When Si7C (P-43m) is calculated with r²SCAN, the B0 is 113 GPa.
We ran PET-OMAD-S (machine-learned potential) on MoHfSi4 (Cmme) and found that its B0 is 160 GPa.
When Ru2LaKO6 (P4/mmm) is calculated with MACE-MPA-0 (machine-learned potential), the B0 is 173 GPa.
When Ga8P2As3Sb3 (P3m1) is calculated with MACE-MPA-0 (machine-learned potential), the B0 is 57 GPa.
When Al2InP2Sb (P3m1) is calculated with PBE, the B0 is 61 GPa.
When PdMn3 (Pm-3m) is calculated with PBEsol (remark: not the ground state), the B0 is 272 GPa.
When PbSnGe2 (P-4m2) is calculated with RPBE, the B0 is 36 GPa.
When ordered Si0.5Ge0.5 (P63/mmc) is calculated with PET-OMat-S (machine-learned potential), the B0 is 59 GPa.
We ran vdW-DF-cx on AlBaSiH (P3m1) and found that its B0 is 51 GPa.
We ran PBE+D3(BJ) on HfSn3S2Se6 (P3m1) and found that its B0 is 35 GPa.
We ran MACE-MPA-0 (machine-learned potential) on AlGaIn2Se6 (Cm) and found that its B0 is 46 GPa.
When TaK2SbO6 (Fm-3m) is calculated with SevenNet-l3i5 (machine-learned potential), the B0 is 177 GPa.
In experiments on Fe (Im-3m), the bulk modulus is 170 GPa (293 K). When iron (Fe) (Fm-3m) is calculated with PBEsol (remark: doubtful), the B0 is 320 GPa.
When ordered In0.5Ga0.5S (P-3m1) is calculated with PBE+D3(BJ), the B0 is 31 GPa.
In experiments on Te (P3121), the bulk modulus is 22 GPa (trigonal). When trigonal Te (P3121) is calculated with LDA, the B0 is 39 GPa.
When Ni7FeMn6 (P4/mmm) is calculated with SevenNet-0 (machine-learned potential) (remark: doubtful: it relaxed to a cell whose proportions differ from the given one's by over 8%), the B0 is 137 GPa.
We ran PET-OMat-S (machine-learned potential) on ordered Ta0.5Nb0.5C (P4/mmm) and found that its B0 is 300 GPa.
We ran PET-OMat-S (machine-learned potential) on C5SiN8 (I-4) and found that its B0 is 345 GPa.
When AlGaPN (Pmm2) is calculated with LDA, the B0 is 123 GPa.
We ran PBEsol on K4PCl (R-3m) and found that its B0 is 11 GPa.
Experiment gives Mo (Im-3m) a bulk modulus of 264 GPa (bcc). When molybdenum (Mo) is calculated with revPBE, the B0 is 260 GPa.
When Y2La4O9 (R3) is calculated with PBEsol, the B0 is 128 GPa.
When Co7Fe3 (Amm2) is calculated with SevenNet-0 (machine-learned potential), the B0 is 129 GPa.
When In2NSb (P-4m2) is calculated with PET-MAD-S 1.6 (machine-learned potential), the B0 is 71 GPa.